Calculated properties

- Co1 In1 Se1 Te1 in No. 156: PBE density of states within about 0.2 eV of the Fermi energy 0.391 states/eV per atom, mean Fermi velocity ⟨v_F⟩ 4.593 10⁵ m/s
- TiMg in R-3m: PBE density of states within about 0.2 eV of the Fermi energy 0.760 states/eV per atom